Calculated properties

We ran PBEsol on Ca2RhAgGa [Imm2] (keeping the Ca2RhCuGa lattice) (remark: without LO-TO splitting) and found that its ω_max(Γ) is 272 cm⁻¹.
We ran PBEsol on KAuS2 [P4/mbm] and found that its elastic stiffness coefficient c13 is 13.00 GPa, its elastic stiffness coefficient c33 is 115.5 GPa, its elastic stiffness coefficient c44 is 7.95 GPa, its Poisson's ratio from the Hill-averaged bulk and shear moduli is 0.294, its polycrystalline longitudinal elastic wave velocity v_l is 2.953 km s⁻¹ and its aggregate shear-wave velocity V_S is 1.596 km s⁻¹.
When 9R-BaRuO3 (+3.6% [1-100]/[11-20] shear strain) is calculated with HSE06, the calculated E_gap is 0.00 eV.
When In2Ga2N3Sb [Pm] is calculated with r²SCAN+SOC, the formation enthalpy is -0.04 eV atom⁻¹.
When CGe2Si5 [I-42m] (+2.25% [110]/[001] shear strain) is calculated with GW (G₀W₀@HSE06), the calculated minimum direct band gap is 0.964 eV.
We ran HSE06 on Sr2ZnNBi [P21/m] and found that its calculated E_gap is 0.74 eV.
When Mg2Cd3S3Te2 [R3m] is calculated with DD-r²SCANH, the calculated E_gap is 1.56 eV.
When VHfTaC3 [P-3m1] is calculated with PET-OMAD-S (machine-learned potential), the volume per atom is 10.6 Å3/atom.
When Pb2Cd2S3Te [Pm] is calculated with LDA, the aggregate shear-wave velocity V_S is 1.320 km s⁻¹ and the elastic Debye temperature θ_D is 145.6 K.
We ran vdW-DF2 on Cs2GeCl5Br [I4mm] and found that its lowest zone-centre optic mode frequency (negative when imaginary) is 51.14 cm⁻¹.
We ran r2SCAN on wurtz-stannite Ag2CdSiS4 (biaxially strained by -0.8% in the (010) plane) and found that its lowest zone-centre optic mode frequency (negative when imaginary) is 30.47 cm⁻¹.
We ran HISS on SrCu2SiS4 [I-42m] and found that its calculated E_gap is 3.08 eV. Experiment gives SrCu2SiS4 (trigonal) a band gap of 3.4 eV.